CaAgAu2Zn2 (P-3m1) by DFT-r2SCAN -> field gradient Vzz (Au) 18.4 ×10²¹ V/m², field gradient's asymmetry (Au) 0.00, quadrupole coupling size (Au) 243 MHz, highest NQR line (Au) 122 MHz